DFT results

BiBa<sub>4</sub>TeO [Cmcm, No. 63], neutral V<sub>Ba</sub> defect (13-fold site), 28-atom cell / HSE12s / density of states N(E) averaged over approximately E<sub>F</sub> ± 0.4 eV: 0.400 states/eV per atom
Ni<sub>4</sub>BaO<sub>8</sub> [R-3m, No. 166], S<sub>Ni</sub> defect (site 1 of 2), 1 in 8 / DFT (PBEsol) / density of states N(E) averaged over approximately E<sub>F</sub> ± 0.4 eV: 0.497 states/eV per atom / near-E<sub>F</sub> spin polarization: 54.07 % / M<sub>tot</sub> per cell: 5.973 μB / maximum atom-resolved spin moment: 1.004 μB
Pd<sub>3</sub>Te<sub>4</sub> [I4<sub>1</sub>/amd, No. 141], Cu<sub>Pd</sub> defect (4-fold site), 1 in 12 / TM / density of states N(E) averaged over approximately E<sub>F</sub> ± 0.4 eV: 0.568 states/eV per atom
Co2Pd2PtMn4 [C2/m] / r2SCAN meta-GGA / density of states N(E) averaged over approximately E<sub>F</sub> ± 0.4 eV: 0.664 states/eV per atom / near-E<sub>F</sub> spin polarization: -26.12 % / maximum atom-resolved spin moment: 3.737 μB